Simulation summary

According to HSE06 with spin–orbit coupling, an In0.3125Ga0.6875As0.8125Sb0.1875/GaAs0.5625Sb0.4375 heterostructure on InP(001) has a CBO (GaAs0.5625Sb0.4375 − In0.3125Ga0.6875As0.8125Sb0.1875) of 0.323 eV, a VBO (In0.3125Ga0.6875As0.8125Sb0.1875 − GaAs0.5625Sb0.4375) of -0.145 eV, a calculated energy gap of In0.3125Ga0.6875As0.8125Sb0.1875 of 0.513 eV and a calculated energy gap of GaAs0.5625Sb0.4375 of 0.690 eV. According to HSE06 with spin–orbit coupling, an In0.0625Al0.9375As/In0.0625Ga0.9375As0.125Sb0.875 heterostructure on InP(001) has a CBO (In0.0625Ga0.9375As0.125Sb0.875 − In0.0625Al0.9375As) of 0.0981 eV, a VBO (In0.0625Al0.9375As − In0.0625Ga0.9375As0.125Sb0.875) of -1.18 eV, a calculated energy gap of In0.0625Al0.9375As of 1.66 eV and a calculated energy gap of In0.0625Ga0.9375As0.125Sb0.875 of 0.573 eV.